DFT results

Formula, Space group, Case, Theory, Result
monoclinic TaNbVWTe8, No. 8, +1.5% biaxial strain in the (100) plane, r2SCAN+rVV10, volume 27.1 Å³/atom
In2HfBr2I4, C2/m, "+3% biaxial strain in the (100) plane, other dimensions held", HSE12s, computed smallest direct gap 2.928 eV